1. the reaction HCl* → Cl* + H* on Si-terminated CoSi2(111) precovered with 5.4 SiCl per nm², 1.12 nm² cell: r2SCAN+rVV10//rev-vdW-DF2 (remark: the same calculation in rev-vdW-DF2 missed its lab check on clean surfaces' barriers) activation energy from the adsorbed reactant 0.28 eV, reverse activation barrier from the separately adsorbed products 1.23 eV, transition-state energy referenced to the vapor-phase reactant -0.05 eV, ΔEa,app (covered − clean), with gas-phase reference states -0.05 eV